Relaxed structures from a DFT study of the reaction Ga(C2H5)3(g) → Ga(C2H5)2* + C2H5* (dissociative adsorption; Ga(C2H5)2 goes to the As atom and C2H5 to the In atom) at two bonded surface atoms (bare In and bare As) on clean InAs(110)

They can include metastable forms and reference structures, such as a clean host or a free molecule. Learned potentials proposed many of the starting structures, and made any amorphous part.

A slab (As30C6GaH27In30), relaxed in r2SCAN+rVV10 with the first 24 atoms held:
94
Lattice="12.9031 0 0 0 12.1652 0 0 0 27.5" pbc="T T F"
H 0 1.01 6
H 4.301 1.01 6
H 8.602 1.01 6
H 0 7.093 6
H 4.301 7.093 6
H 8.602 7.093 6
H 2.151 3.679 6.18
H 6.452 3.679 6.18
H 10.753 3.679 6.18
H 2.151 9.761 6.18
H 6.452 9.761 6.18
H 10.753 9.761 6.18
In 0 0 7.429
In 4.301 0 7.429
In 8.602 0 7.429
As 2.151 4.562 7.429
As 6.452 4.562 7.429
As 10.753 4.562 7.429
In 0 6.083 7.429
In 4.301 6.083 7.429
In 8.602 6.083 7.429
As 2.151 10.645 7.429
As 6.452 10.645 7.429
As 10.753 10.645 7.429
In 2.152 2.946 9.529
In 6.45 2.948 9.535
In 10.751 2.951 9.538
In 2.149 9.033 9.537
In 6.457 9.036 9.542
In 10.75 9.037 9.54
As 4.301 1.423 9.604
As 8.602 1.427 9.607
As 12.902 1.427 9.606
As 4.304 7.515 9.601
As 8.604 7.507 9.607
As 12.9 7.511 9.603
As 2.149 4.444 11.71
As 6.455 4.431 11.727
As 10.743 4.428 11.737
In 4.311 5.968 11.707
In 8.598 5.978 11.729
In 12.889 5.961 11.708
As 2.151 10.511 11.726
As 6.463 10.518 11.734
As 10.75 10.515 11.733
In -0.001 12.041 11.713
In 4.308 12.037 11.711
In 8.606 12.059 11.726
As 4.311 1.402 13.844
As 4.317 7.544 13.833
As 12.897 7.524 13.838
As 0 1.404 13.864
As 8.603 1.432 13.88
In 2.163 2.907 13.878
In 6.442 2.952 13.949
As 8.587 7.538 13.87
In 10.764 2.949 13.962
In 2.151 9.054 13.963
In 6.445 9.102 13.999
In 10.746 9.06 13.974
In 4.394 5.602 15.539
In 8.61 5.554 15.549
In 12.825 5.587 15.556
In 0.015 11.627 15.62
In 8.593 11.634 15.599
In 4.262 11.743 15.727
As 2.168 4.362 16.099
As 6.473 4.244 16.282
As 10.74 4.24 16.299
As 2.147 10.281 16.275
As 10.748 10.339 16.297
As 6.431 10.374 16.325
H 2.936 0.984 17.063
H 0.037 1.764 17.067
H 4.545 1.817 17.183
C 3.667 1.459 17.735
C 0.116 1.467 18.124
H 0.707 0.544 18.181
Ga 2.606 3.089 18.344
H 12.005 1.225 18.46
H 2.6 6.262 18.586
H 4.541 11.832 18.719
H 4.571 4.666 18.829
C 0.77 2.585 18.933
H 0.135 3.476 18.907
C 4.014 0.599 18.952
C 3.618 4.48 19.335
H 3.112 0.321 19.503
C 2.848 5.784 19.54
H 4.654 1.157 19.639
H 0.831 2.288 19.986
H 1.901 5.613 20.06
H 3.412 6.514 20.127
H 3.879 4.046 20.307

A slab (As30C6GaH27In30), relaxed in r2SCAN+rVV10 with the first 24 atoms held:
94
Lattice="12.9031 0 0 0 12.1652 0 0 0 27.5" pbc="T T F"
H 0 1.01 6
H 4.301 1.01 6
H 8.602 1.01 6
H 0 7.093 6
H 4.301 7.093 6
H 8.602 7.093 6
H 2.151 3.679 6.18
H 6.452 3.679 6.18
H 10.753 3.679 6.18
H 2.151 9.761 6.18
H 6.452 9.761 6.18
H 10.753 9.761 6.18
In 0 0 7.429
In 4.301 0 7.429
In 8.602 0 7.429
As 2.151 4.562 7.429
As 6.452 4.562 7.429
As 10.753 4.562 7.429
In 0 6.083 7.429
In 4.301 6.083 7.429
In 8.602 6.083 7.429
As 2.151 10.645 7.429
As 6.452 10.645 7.429
As 10.753 10.645 7.429
In 2.151 2.945 9.528
In 10.752 2.949 9.536
In 6.453 2.951 9.538
In 2.151 9.031 9.535
In 6.456 9.036 9.542
In 10.748 9.037 9.542
As -0.001 1.424 9.606
As 4.303 1.426 9.603
As 8.602 1.425 9.609
As 4.305 7.512 9.604
As 8.602 7.508 9.606
As 12.899 7.514 9.601
As 2.151 4.449 11.704
As 6.46 4.434 11.732
As 10.746 4.433 11.73
In 4.314 5.969 11.714
In 8.603 5.983 11.732
In 12.892 5.967 11.708
As 2.151 10.508 11.724
As 6.458 10.513 11.737
As 10.745 10.513 11.737
In 4.305 12.035 11.704
In 12.899 12.034 11.71
In 8.601 12.056 11.729
As 4.304 1.402 13.837
As 12.898 1.398 13.848
As 12.9 7.533 13.841
As 8.601 1.43 13.882
In 2.148 2.909 13.867
In 10.764 2.945 13.945
As 4.309 7.532 13.851
As 8.603 7.545 13.873
In 6.439 2.948 13.95
In 2.154 9.065 13.969
In 6.448 9.084 13.997
In 10.761 9.084 13.996
In 8.599 5.556 15.543
In 12.808 5.586 15.544
In 4.384 5.584 15.559
In 8.609 11.637 15.608
In 0.027 11.711 15.707
In 4.294 11.718 15.696
As 2.144 4.349 16.101
As 6.472 4.236 16.289
As 10.727 4.235 16.282
As 2.16 10.306 16.27
As 6.45 10.363 16.319
As 10.766 10.36 16.322
H 4.307 1.907 16.819
H 0.158 1.819 16.865
H 3.439 0.568 17.67
C 3.88 1.576 17.774
H 0.899 0.543 17.897
C 0.533 1.583 17.873
Ga 2.213 2.69 18.123
H 5.773 0.921 18.675
H 11.466 1.162 18.749
H 2.922 5.797 18.72
C 4.931 1.591 18.879
C 12.343 1.796 18.915
H 11.996 2.831 18.908
H 5.344 2.594 19.005
H 4.28 4.78 19.189
C 3.28 5.108 19.491
C 2.322 3.931 19.671
H 4.502 1.291 19.837
H 12.714 1.583 19.92
H 1.318 4.292 19.913
H 3.396 5.692 20.409
H 2.639 3.322 20.525

A slab (As30C6GaH27In30), relaxed in r2SCAN+rVV10 with the first 24 atoms held:
94
Lattice="12.9031 0 0 0 12.1652 0 0 0 27.5" pbc="T T F"
H 0 1.01 6
H 4.301 1.01 6
H 8.602 1.01 6
H 0 7.093 6
H 4.301 7.093 6
H 8.602 7.093 6
H 2.151 3.679 6.18
H 6.452 3.679 6.18
H 10.753 3.679 6.18
H 2.151 9.761 6.18
H 6.452 9.761 6.18
H 10.753 9.761 6.18
In 0 0 7.429
In 4.301 0 7.429
In 8.602 0 7.429
As 2.151 4.562 7.429
As 6.452 4.562 7.429
As 10.753 4.562 7.429
In 0 6.083 7.429
In 4.301 6.083 7.429
In 8.602 6.083 7.429
As 2.151 10.645 7.429
As 6.452 10.645 7.429
As 10.753 10.645 7.429
In 2.151 2.947 9.531
In 6.453 2.949 9.536
In 10.751 2.95 9.537
In 2.15 9.032 9.534
In 6.456 9.037 9.542
In 10.749 9.037 9.543
As 4.302 1.426 9.604
As 8.602 1.424 9.609
As 12.902 1.426 9.604
As 4.304 7.514 9.602
As 8.602 7.51 9.606
As 12.9 7.514 9.602
As 6.459 4.438 11.727
As 10.744 4.438 11.727
As 2.15 4.452 11.708
In 4.313 5.972 11.712
In 8.602 5.987 11.731
In 12.891 5.972 11.712
As 2.151 10.504 11.725
As 6.457 10.509 11.741
As 10.748 10.508 11.742
In 4.304 12.033 11.705
In 8.602 12.049 11.726
In 12.901 12.033 11.704
As 4.304 1.405 13.837
As 12.901 1.406 13.835
As 8.602 1.437 13.867
In 2.152 2.915 13.875
In 6.439 2.95 13.94
In 10.765 2.948 13.94
As 4.306 7.525 13.854
As 8.602 7.546 13.875
As 12.897 7.524 13.855
In 2.149 9.058 13.97
In 6.444 9.083 14.006
In 10.759 9.083 14.006
In 8.603 5.555 15.541
In 4.383 5.568 15.55
In 12.824 5.566 15.551
In 8.6 11.652 15.598
In 0.014 11.718 15.69
In 4.284 11.717 15.693
As 2.152 4.33 16.134
As 6.477 4.23 16.28
As 10.729 4.229 16.281
As 2.149 10.314 16.262
As 6.448 10.379 16.322
As 10.754 10.38 16.321
H 0.117 1.847 16.825
H 4.166 1.828 16.829
H 0.842 0.513 17.799
H 3.455 0.507 17.83
C 0.465 1.549 17.824
C 3.825 1.545 17.836
Ga 2.146 2.634 18.163
H 11.343 1.143 18.569
H 5.852 1.152 18.583
C 12.247 1.694 18.848
C 4.952 1.714 18.851
H 5.243 2.763 18.939
H 11.96 2.741 18.966
H 1.271 4.572 19.566
H 3.022 4.561 19.58
C 2.142 3.917 19.676
H 12.561 1.327 19.827
H 4.64 1.376 19.841
C 2.127 3.241 21.049
H 1.241 2.616 21.181
H 2.999 2.599 21.193
H 2.128 3.97 21.864
